First-principles data

PBEsol on r2SCAN geometries predicts that Zr impurity in orthorhombic dinickel silicide (space group Pnma) (rich limits from the elemental reference phases or the onset of spontaneous vacancy formation, neglecting secondary compound phases) (remark: the same calculation in r2SCAN missed its lab check; this route is in doubt) has a Q (V_Ni mechanism, equilibrium, Ni-rich, from the most stable site) of 4.20 eV and a Si-rich equilibrium activation enthalpy of diffusion via V_Ni, with its most stable site as the zero of energy of 1.71 eV.

optB86b-vdW on r2SCAN geometries predicts that dissolved Ta in Ni2Al3 (space group P-3m1) (rich limits set by the pure elements or spontaneous vacancies, ignoring other compounds) (remark: the same calculation in r2SCAN missed its lab check; may not be converged with the cell's size; this route is in doubt) has a Q (V_Ni mechanism, equilibrium, Ni-rich, from the most stable site) of 6.18 eV and an Al-rich equilibrium activation enthalpy of diffusion via V_Ni, with its most stable site as the zero of energy of 2.06 eV.

RPBE on r2SCAN geometries gives Re impurity in cubic nickel monoaluminide (space group Pm3̄m) (rich limits from the elemental reference phases or the onset of spontaneous vacancy formation, neglecting secondary compound phases) (remark: the same calculation in r2SCAN missed its lab check) a Q (V_Ni mechanism, equilibrium, Ni-rich, from the most stable site) of 4.39 eV and an Al-rich equilibrium activation enthalpy of diffusion via V_Ni, with its most stable site as the zero of energy of 3.28 eV.

optB86b-vdW on r2SCAN geometries predicts that Os impurity in cubic nickel disilicide (space group Fm3̄m) (rich limits from the elemental reference phases or the onset of spontaneous vacancy formation, neglecting secondary compound phases) (remark: the same calculation in r2SCAN missed its lab check) has a Q (V_Ni mechanism, equilibrium, Ni-rich, from the most stable site) of 6.27 eV and a Si-rich equilibrium activation enthalpy of diffusion via V_Ni, with its most stable site as the zero of energy of 5.29 eV.

DFT-r2SCAN gives Mg impurity in cubic trinickel silicide (space group Pm3̄m) (rich limits from the elemental reference phases or the onset of spontaneous vacancy formation, neglecting secondary compound phases) (remark: this method missed its lab check; this route is in doubt) a Q (V_Ni mechanism, equilibrium, Ni-rich, from the most stable site) of 3.54 eV and a Si-rich equilibrium activation enthalpy of diffusion via V_Ni, with its most stable site as the zero of energy of 1.99 eV.